compound  symmetry  functional  remark  net spin moment [μB per atom]
Cu3NaS3  P63/mmc  r2SCAN+rVV10  -  0.0
ZnRuO4  P2/c  r2SCAN  -  0.0
Ir3Mo5  Amm2  r2SCAN  -  0.0
KSrSi2O6  Fm-3m  r2SCAN  the magnetic order is undecided  0.0
VS2  I-4m2  r2SCAN  -  0.3
BeAg2GeS4  I-4  r2SCAN  -  0.0
HgReO4  P-1  r2SCAN+rVV10  -  0.0
SnCuTlCs2Te4  P212121  r2SCAN  -  0.0